Calculated properties

| crystal | case | functional | remark | result |
|---|---|---|---|---|
| SiO2(101) (α-cristobalite, 4.9 single silanols/nm²) | band of the N-C stretch of CH3 bonded to N (mixed with the torsion of OH bonded to Si; C-C stretch of CH3 bonded to C; the lower in wavenumber of 2 such; one mode per cell) at the reacting site after the step O-H* + Hf(NEtMe)4 → O-Hf(NEtMe)3* + HNEtMe, 1.6 nm² cell | rev-vdW-DF2 | the product may have lower forms | mean bond distance of the stretching bonds 1.471 Å |
| bare (111)-oriented Ir | band of the symmetric N-C stretch of CH3 bonded to N (one mode per cell) at the reacting site before the step NMe2* + H* → HNMe2 (earlier: HNMe2 dissociates at a bond to H), 1.0 nm² cell | DFT (PBEsol) | - | mean bond distance of the stretching bonds 1.464 Å |
| hydroxylated m-HfO2(-111) with 2.3 terminal and 2.3 bridging OH groups per nm² | band of the O-H stretch of hydrogen-bonded OH bonded to two Hf (the highest in wavenumber of 3 such; one mode per cell) at the reacting site after the step O-H* + TiCl4 → O-TiCl3* + HCl, 1.3 nm² cell | r2SCAN+rVV10 | the product may have lower forms | mean bond distance of the stretching bonds 0.973 Å; axial component of the bond's Cartesian interatomic force constant 44.1 eV/Å²; d_HB(H···O) 2.00 Å |
| amorphous InGaZnO4 with 6.9 OH per nm² | band of the Ga-O stretch of OH bonded to Ga (one mode per cell) at the reacting site before the step O-H* + O-SiH2(NHtBu)* → (O)2SiH2* + tBuNH2 (earlier: SiH2(NHtBu)2 binds at O-H and loses NHtBu as tBuNH2), 1.2 nm² cell | rev-vdW-DF2 | one small patch, and a learned potential made the glass | mean bond distance of the stretching bonds 1.838 Å |
| β-Si3N4(10-10) with 4.5 NH2 and 4.5 NH per nm² | band of the Si-N stretch of NH bonded to Hf and Si (one mode per cell) at the reacting site after the step N-H* + Hf(NMe2)4 → N-Hf(NMe2)3* + HNMe2, 1.3 nm² cell | DFT (PBEsol) | the product may have lower forms | mean bond distance of the stretching bonds 1.701 Å |
| Ru(0001), with a quarter layer of O in hcp hollows (2×2) | band of the symmetric C-H stretch of CH3 bonded to Si (3 modes per cell) at the reacting site after the step SiMe3(NMe2) → SiMe3* + NMe2*, 1.0 nm² cell | DFT (PBEsol) | the product may have lower forms | mean bond distance of the stretching bonds 1.104 Å |
| hydroxylated (-111) surface of monoclinic ZrO2 with 4.5 bridging OH groups per nm² | band of the antisymmetric Hf-O stretch of O bonded to Hf and Zr (mixed with the Zr-O stretch of O bonded to Hf and Zr; antisymmetric Zr-O stretch of O bonded to Hf and three Zr; 2 modes per cell) at the reacting site after the step O-H* + O-HfCl3* → (O)2HfCl2* + HCl (earlier: HfCl4 binds at O-H and loses Cl as HCl), 1.3 nm² cell | r2SCAN+rVV10 | the product may have lower forms | mean bond distance of the stretching bonds 1.984 Å; axial component of the bond's Cartesian interatomic force constant 12.5 eV/Å² |
| bare InP(110) | band of the antisymmetric C-H stretch of CH3 bonded to N (the higher in wavenumber of 2 such; 2 modes per cell) at the reacting site after the step SiMe3(NMe2) → SiMe3* + NMe2*, 1.5 nm² cell | DFT (PBEsol) | the product may have lower forms | mean bond distance of the stretching bonds 1.107 Å |
| (2×1)-reconstructed Si(100) surface with each dimer atom capped by a single H | band of the C-C stretch of CH3 bonded to C (mixed with the rock of CH3 bonded to C; bend of CH bonded to two C and Ru; the lower in wavenumber of 2 such; one mode per cell) at the reacting site after the step Si-H* + Ru(EtCp)(dmpd) → Si-Ru(EtCp)* + Hdmpd (dmpd = 2,4-dimethylpentadienyl), 1.2 nm² cell | r2SCAN+rVV10 | the product may have lower forms | mean bond distance of the stretching bonds 1.522 Å; axial component of the bond's Cartesian interatomic force constant 18.6 eV/Å²; weight of the assigned motion in the band 37 % |
| GaAs(110) with OH and H coadsorbed one per site on all first-layer Ga and As atoms respectively | band of the symmetric C-H stretch of CH3 bonded to Si (3 modes per cell) at the reacting site after the step O-H* + SiMe3(NMe2) → O-SiMe3* + HNMe2, 1.4 nm² cell | r2SCAN+rVV10 | the product may have lower forms | mean bond distance of the stretching bonds 1.096 Å; axial component of the bond's Cartesian interatomic force constant 29.8 eV/Å² |
| bare (110)-oriented W | band of the antisymmetric W-O stretch of O bonded to Mo and three W (one mode per cell) at the reacting site after the step MoO2Cl* → MoO2* + Cl* (earlier: MoO2Cl2 dissociates at its bond to Cl), 1.1 nm² cell | rev-vdW-DF2 | other bonds also changed, which the equation doesn't show; the product may have lower forms | mean bond distance of the stretching bonds 2.175 Å |
| Ge(111), with one H on each top Ge atom | band of the Ge-H stretch of GeH bonded to three Ge (the higher in wavenumber of 2 such; 2 modes per cell) at the reacting site after the step Ge-H* + SiMe3(NMe2) → Ge-SiMe3* + HNMe2, 1.2 nm² cell | DFT (PBEsol) | the product may have lower forms | mean bond distance of the stretching bonds 1.552 Å |